Calculated properties

Q: What does DFT-HSE06 give for the magnesium mercury sulfide Mg2HgS3 (No. 43)?
A: The cell volume per atom is 23.7 A^3/atom.

Task: estimate the HSEsol result for the thallium magnesium mercury bromide Tl24MgHg7Br40 (No. 119).
Answer: cell volume per atom 31.7 A^3/atom

Q: What does DFT-HSE06 give for Ge1 Mg2 N4 Sn1 (No. 31)?
A: The cell volume per atom is 12.7 A^3/atom.

Task: estimate the r2SCAN+rVV10 result for the lanthanum tin oxide La2Sn2O7 (No. 14).
Answer: cell volume per atom 14.7 A^3/atom

Q: What does r2SCANh give for As8 Ge1 O32 Sr3 Zr4 (No. 8)?
A: The cell volume per atom is 15.4 A^3/atom.

Task: estimate the DFT-r2SCAN result for SrLaAuSi3 (Fmmm).
Answer: cell volume per atom 22.9 A^3/atom

Q: What does DFT-r2SCAN give for Pb2TmSbO6 (C2/c)?
A: The cell volume per atom is 14.1 A^3/atom.

Task: estimate the DFT-r2SCAN result for Ag2 Cd1 S3 Se1 Sn1 (No. 7).
Answer: cell volume per atom 25.4 A^3/atom